{"compound": "CaCl2", "space_group": "Fm-3m", "method": "LDA", "heat of formation [eV/atom]": -2.63, "observed": "CaCl2 (Pnnm): formation enthalpy = -795 kJ/mol, or -2.75 eV/atom (standard enthalpy, from Born-Haber cycle data)"}
{"compound": "hexagonal LuIr₃B₂", "space_group": "P6/mmm, No. 191", "method": "HSE06", "near-Fermi-level density of states (DOS, window half-width ≈ 0.2 eV) [states/eV per atom]": 0.194}